Calculated properties

## orthorhombic ZnMg₂CaF₈ (space group Cmmm)
r2SCAN shifted to the HSE06 gap results
photon energy at which the direct absorption coefficient reaches 1 μm⁻¹: 8.93 eV
calculated excess of the optical onset over the energy gap: 0.76 eV
photon energy at which the direct absorption coefficient reaches 10 μm⁻¹: 9.60 eV
absorption coefficient at 589 nm from direct transitions: 0.00 per μm
theoretical maximum power conversion efficiency of a 0.5 μm thick solar cell from direct absorption: 0.0 %